DFT results

compound & case & method & remark & result \\
\hline
reaction Ru(dmbd)(CO)3* → Ru(dmbd)(CO)2* + CO* on Ru(10-11) & dmbd: 2,3-dimethylbutadiene & optB88-vdW//rev-vdW-DF2 & the same calculation in rev-vdW-DF2 missed its lab check; it probably has a faster way to split & energy barrier for the surface reaction from the adsorbed initial state 0.01 eV; transition-state energy referenced to the vapor-phase reactant -4.16 eV \\
the reaction MoCp(NO)* → Mo(NO)* + (Cp)* on Mo(110) & - & r2SCAN+rVV10//rev-vdW-DF2 & the same calculation in rev-vdW-DF2 missed its lab check; the path may rise further; only an estimate, as no saddle converged & energy barrier for the surface reaction from the adsorbed initial state 1.08 eV \\
CH$_{3}$N* dissociation into CH$_{3}$* and N* on the N-terminated ε-TaN(10-11) surface & - & rev-vdW-DF2 & this method missed its lab check & energy barrier for the surface reaction from the adsorbed initial state 1.53 eV \\
Al(CH$_{3}$)$_{2}$ClF* → Al(CH$_{3}$)ClF* + CH$_{3}$* on Al/Ir-terminated IrAl(110) & - & optB88-vdW//rev-vdW-DF2 & the same calculation in rev-vdW-DF2 missed its lab check; the saddle has no imaginary mode on a rigid slab; the barrier may be too low, as DFT didn't follow the whole path & energy barrier for the surface reaction from the adsorbed initial state 0.00 eV \\
CH$_{3}$C(CH)NCHCHNC(CH)CH$_{3}$* → CH$_{3}$C(CH)NCHCHN* + CH$_{3}$CCH* on Al/Ni-terminated NiAl(110) & - & RPBE//rev-vdW-DF2 & - & energy barrier for the surface reaction from the adsorbed initial state 1.86 eV \\
surface reaction cyclo[CH(SiI$_{3}$)CHCHCHCH]* → (C5H5)* + SiI$_{3}$* over the Co/Si-terminated (100) plane of CoSi & - & RPBE//rev-vdW-DF2 & - & energy barrier for the surface reaction from the adsorbed initial state 0.58 eV; transition-state energy referenced to the vapor-phase reactant 0.31 eV \\
surface reaction cyclo[CH$_{2}$CH$_{2}$CH$_{2}$CH$_{2}$CH$_{2}$CH$_{2}$CH$_{2}$CH](ads) → cyclo[CH$_{2}$CH$_{2}$CH$_{2}$CH$_{2}$CH$_{2}$CH$_{2}$CHCH](ads) + H(ads) on PtSi(011) (Si termination, b < a < c setting) & - & r2SCAN+rVV10//rev-vdW-DF2 & the same calculation in rev-vdW-DF2 missed its lab check & energy barrier for the surface reaction from the adsorbed initial state 1.20 eV \\
the reaction SiH2N(CH3)2* → SiHN(CH3)2* + H* on Ru/Si-terminated CsCl-type RuSi(110) & - & optB88-vdW//rev-vdW-DF2 & the same calculation in rev-vdW-DF2 missed its lab check & energy barrier for the surface reaction from the adsorbed initial state 0.49 eV \\